First-principles data

The Sn(As) defect in InAs was studied in r2SCAN+rVV10 with HSE06 band edges (remark: further charges may be stable), where its transition level ε(+/0) measured from the VBM equals 0.00 eV and its transition level ε(+/0) measured down from the CBM equals 0.42 eV.